{"compound": "monoclinic HfO2", "space_group": "P21/c", "system": "Ba on Hf's site next to Lu on Hf's site", "method": "DFT-r2SCAN", "remark": "the host may rearrange around Ba_Hf–Lu_Hf(-1)", "metastable charge-state transition level (-/2-) referenced to the VBM [eV]": 0.96}